First-principles data

Compound  Space group  Case  Functional  Remark  ω_max(Γ) [cm⁻¹]
trigonal Mg2STe  P3m1  -  r2SCAN  without LO-TO splitting  394
monoclinic Pb5SrTe6  C2/m  under 1.5 GPa pressure  PET-OMAD-S (machine-learned potential)  without LO-TO splitting  132